DFT results

| Formula | Functional | Computed Eg [eV] | experimental value |
|---|---|---|---|
| diamond cubic tin | SCAN | 0.0 | band gap 0.0 eV (α (gray tin), zero-gap) |